Calculations on SbNO [Cc] (+1% biaxial strain in the (001) plane) with hybrid DFT (HSE06) yield an average volume per atom of 21.0 Å3/atom.

With DFT-PBEsol, we obtain for NbSi [No. 198] a calculated band gap of 0.00 eV.

Calculations on LiNaO$_{2}$ [No. 194] with DFT (LDA) (remark: without LO-TO splitting) yield a highest Γ-point phonon frequency of 908 1/cm.

Calculations on CuPtW [No. 129] with SCAN+rVV10 yield a calculated band gap of 0.00 eV.

Calculations on HgK$_{2}$O$_{4}$Pb [No. 10] with EV93 yield an electron effective mass of 0.39 m₀.

Calculations on FeNb$_{2}$PtSn$_{2}$ [No. 122] (-3% (100) biaxial strain) with hybrid DFT (HSE06) yield a lattice constant c of 11.69 angstrom, a crystallographic density D$_{x}$ of 10.38 g/cm³, an average nearest-neighbor distance ⟨d$_{NN}$⟩ of 2.557 angstrom, a smallest first-neighbour distance of tin of 2.554 angstrom, a distance from tin to the furthest atom in its first coordination sphere of 3.352 angstrom and a strain along the (100) plane normal of 2.758 %.

Calculations on Ca$_{3}$PbS$_{4}$ [No. 123] (at 6 GPa) with DFT (r2SCAN) yield a calculated band gap of 1.15 eV.

Calculations on As$_{3}$Ca$_{4}$Cu$_{4}$Sb [No. 107] with r²SCAN+SOC yield a calculated band gap of 0.00 eV.

With SevenNet-l3i5+D3(BJ) (machine-learned potential), we obtain for pyrophyllite dehydroxylate (Al$_{2}$O$_{11}$Si$_{4}$) (+0.75% uniaxial deformation along [010]) a lowest zone-center optical phonon frequency (negative if imaginary) of 71.80 1/cm.

With HISS+SOC, we obtain for As$_{2}$In$_{4}$PSb [No. 25] a calculated E$_{g}$ (direct) of 0.451 eV.

Calculations on S$_{2}$Sc$_{2}$Se [No. 43] with DFT-PBEsol yield an average nearest-neighbor distance around Se (CN = 4) of 2.661 angstrom.

With LDA (VWN), we obtain for CGe$_{4}$Pb [No. 156] a density of electronic states g(E) within roughly 0.2 eV on either side of the Fermi level of 0.263 states/eV per atom.